{"compound": "orthorhombic Cs2SnF4", "space_group": "Cmcm", "method": "HSE06", "theoretical band gap [eV]": 2.7}
{"compound": "monoclinic AgS3", "space_group": "C2", "method": "HSE06", "theoretical band gap [eV]": 1.8}
{"compound": "Nb18Mo2O51", "space_group": "C2/m", "method": "GGA-PBEsol", "theoretical band gap [eV]": 0.0}
{"compound": "monoclinic KNaBaCu4O8", "space_group": "P2_1/m", "method": "r2SCAN+U", "theoretical band gap [eV]": 1.2}
{"compound": "Be15In2Ge15N32", "space_group": "P1", "method": "r2SCANh", "theoretical band gap [eV]": 4.3}
{"compound": "triclinic Na7Pr16InAlRu7O48", "space_group": "P-1", "method": "HSE06", "remark": "4f levels left out", "theoretical band gap [eV]": 2.5}
{"compound": "trigonal InAsO4", "space_group": "P3_121", "method": "HSE06", "theoretical band gap [eV]": 4.5}
{"compound": "tetragonal Mg2CdS3", "space_group": "I4/mmm", "method": "HSE06", "theoretical band gap [eV]": 2.3}